crystal  symmetry  functional  resistivity ρ at 300 K [μΩ cm]
Ir2Ni  Immm  PBEsol + SOC  12.0
SrRu2P2  I4/mmm  r2SCAN  23.0
Ba3BiO  Pm-3m  PBEsol + SOC  41.0
Al2BaIr  Cmcm  PBEsol + SOC  45.0